Calculated properties

At the rVV10 level, a two-dimensional (2D) nanosheet of F₆InPt (C2/m) (1 layer thick) (remark: doubtful: the average over energy may be far from the value at the Fermi level itself, and can even change the other way) shows a density of states within about 0.2 eV of the Fermi level of 0.614 states/eV per atom.

At the DFT-r2SCAN level, CN₂Nb₂Zr (P3̄m1) shows a lattice constant a of 3.177 Å and a lattice constant c of 7.793 Å.

At the HISS level, beta-F₆Na₂Th shows a calculated band gap of 10.23 eV.

At the DFT-HSE06 level, a neutral polonium vacancy in La₄PoTe₃ (Pm3̄m) (32 atoms per supercell) shows a density of states within about 0.4 eV of the Fermi level of 0.598 states/eV per atom.

At the DFT (LDA) level, HgIrLa₂Rh₂ (C2/m) shows a density of states within about 0.4 eV of the Fermi level of 0.686 states/eV per atom.

At the DFT-HSE06 level, aluminum on the gallium site in ClGa₄La₃ (I4/mcm) (1 of 16 replaced) shows a density of states within about 0.4 eV of the Fermi level of 0.280 states/eV per atom.

According to optB88-vdW, hafnium on the titanium site in epsilon-dititanium nitride (P4₂/mnm) (25% Hf-doped) has a density of states within about 0.4 eV of the Fermi level of 0.527 states/eV per atom.

At the DFT-PBEsol level, La3Pt2NiSn3 (P-62m) shows an elastic constant C33 of 159.1 GPa, an elastic constant C44 of 54.01 GPa, a Poisson's ratio (Hill average) of 0.295, a longitudinal speed of sound in a polycrystal of 4.049 km/s, a transverse speed of sound in a polycrystal of 2.184 km/s and an elastic Debye temperature of 256.8 K.